[HSE06 hybrid DFT] O vacancy near the interface of a HfO2 and SiO2 bilayer on Si(001), HfO2 outermost, 1.6 Å into the amorphous HfO2 from interface 2, the first interface of SiO2 with HfO2, at a site bonded to 3 Hf (remark: one site in one model; one charge is only metastable; the glass itself may hold the carrier; the defect moves or rebonds away from this site; this method missed its lab check): +1/0 trap level above the silicon valence band edge = 1.31 eV, (+1/0) charge transition level below the CBM of Si = -0.18 eV, thermodynamic charge-state transition energy (+1/0) measured from the valence band top of amorphous SiO2 = 4.81 eV, separation between the amorphous SiO2 conduction-band edge and the +1/0 trap level, E_C − E_t = 2.66 eV, thermodynamic charge-state transition energy (+1/0) measured from the valence band top of amorphous HfO2 = 4.50 eV, separation between the amorphous HfO2 conduction-band edge and the +1/0 trap level, E_C − E_t = 1.06 eV
[HISS] interstitial H near the interface of SiO2 on Si(001) (model 2), 0.4 Å into the Si from interface 2, bonded to 2 Si at charge +1, bonded to 1 Si at charge -1 (remark: one site in one model; a metastable level in HSE06; its depth differs with its charge; the same calculation in HSE06 missed its lab check): +1/0 trap level above the silicon valence band edge = 1.14 eV
[HISS] V_O near the Si4O5N2/Si(001) interface, 2.8 Å into the amorphous Si4O5N2 from interface 1, at a site bonded to 2 Si (remark: one site in one model; one charge is only metastable; the same calculation in HSE06 missed its lab check): +2/+1 trap level above the silicon valence band edge = -0.20 eV
[TASK] an N vacancy near the interface of Si3N4 on Si(001), 3.2 Å into the amorphous Si3N4 from interface 1, at a site bonded to 3 Si (remark: one site in one model; the defect moves or rebonds away from this site; the same calculation in HSE06 missed its lab check): +1/-1 trap level above the silicon valence band edge = 0.29 eV
[HISS] O vacancy near the interface of a Hf0.5Zr0.5O2 and SiO2 bilayer on Si(001), Hf0.5Zr0.5O2 outermost, 2.8 Å into the amorphous Hf0.5Zr0.5O2 from interface 3, the second interface of SiO2 with Hf0.5Zr0.5O2, at a site bonded to 1 Hf + 3 Zr (remark: one site in one model; a metastable level in HSE06; the same calculation in HSE06 missed its lab check): +1/0 trap level above the silicon valence band edge = 0.49 eV
[TASK] O vacancy with added 2 H near the interface of HfO2 on Si(001), 0.3 Å into the amorphous HfO2 from interface 1, the upper (001) face of Si against HfO2 (remark: one site in one model; one charge is only metastable; the same calculation in HSE06 missed its lab check): +1/0 trap level above the silicon valence band edge = -1.52 eV
[TASK] V_O near the Al2O3/Si(001) interface, 4.3 Å into the amorphous Al2O3 from interface 1, the upper (001) face of Si against Al2O3, at a site bonded to 3 Al (remark: one site in one model; one charge is only metastable; includes a wider rearrangement of the stack; not converged with the cell's size; an unsure charge correction; a lower structure may be missing; the same calculation in HSE06 missed its lab check): +2/+1 trap level above the silicon valence band edge = 1.84 eV